{"formula": "amorphous InGaZnO4 (cooled at 270 K/ps)", "case": "O atom (bonded to 1 Ga and 2 Zn; 3.45 Å from the defect) at an O vacancy holding one H (charge +1; as H on metal; the missing O was bonded to 1 Ga and 3 Zn; nearest metals Ga at 1.8 Å, Zn at 2.1 Å, Zn at 2.3 Å, Zn at 2.8 Å and Zn at 2.9 Å)", "xc": "r²SCAN", "remark": "not checked against measurements; a learned potential made the glass; without the cell's charged background, about 0.2 eV higher per unit of positive charge; with the core hole its sign may differ", "O 1s binding energy shift in the initial-state approximation, relative to the O mean in the pristine film [eV]": 0.22, "O 1s binding energy shift in the initial-state approximation, relative to the same atom without the defect [eV]": 0.06}